In2Al4Se3S3 (space group Cm); PBEsol+D3(BJ) (remark: doubtful: it includes the strain energy of another functional's geometry); formation energy referenced to the C2/m phases of InAl2S3 and InAl2Se3 -6.206 meV/atom